DFT results

crystal & system & functional & remark & result \\
\hline
polar orthorhombic (Pca21) Hf₀.₅Zr₀.₅O₂ with Sc on 6.25% of the cation sites and compensating vacancies on 1.56% of the O sites & ε = -2% (biaxial), (001) film, Hf₁₅Zr₁₅Sc₂O₆₃ SQS supercell, uniform P reversal, oxygen moving across the cation planes via a Pbcm structure & DFT (LDA) & not checked against measurements & transition-state energy for polarization switching, relative to the initial polar state 130.2 meV per formula unit; energy of the switched state relative to the initial state, with the dopant sites unchanged 2.2 meV per formula unit; spontaneous polarization Ps (half the switched charge along c) 66.7 μC cm⁻² \\
polar orthorhombic (Pca21) ZrO₂ with Mg on 3.12% of the cation sites and compensating vacancies on 1.56% of the O sites & (111) film, biaxial strain ε = -3%, one Zr₃₁MgO₆₃ quasirandom cell, lowest-lying unconstrained +P to −P path found, 32 f.u. & DFT (r2SCAN) & not checked against measurements; the path passes a structure below both polar states & transition-state energy for polarization switching, relative to the initial polar state 20.6 meV per formula unit \\
wurtzite-structure Ga₀.₇₅Sc₀.₂₅N with 16.7% of its cation sites occupied by Lu & zero external stress, single Ga₂₈Sc₁₂Lu₈N₄₈ SQS cell, concerted ferroelectric switching via layered hexagonal geometry & HSE06 on r2SCAN+rVV10 geometries & not checked against measurements & transition-state energy for polarization switching, relative to the initial polar state 164.0 meV per formula unit \\
wurtzite Al₀.₆₇Sc₀.₃₃N with Ti on 2.08% of the cation sites and C on 2.08% of the anion sites & zero external stress, single Al₃₁Sc₁₆TiCN₄₇ SQS cell, concerted ferroelectric switching via layered hexagonal geometry & HSE06 on r2SCAN+rVV10 geometries & not checked against measurements & transition-state energy for polarization switching, relative to the initial polar state 74.9 meV per formula unit \\